Simulation summary

PbCaBa₂O [P4/mmm, No. 123] was studied in GGA-PBE (remark: doubtful: the cell and its end members may not have kept one structure), where its ΔE_mix vs. Pm-3m Ba₃PbO and Pm-3m Ca₃PbO equals 61.81 meV atom⁻¹.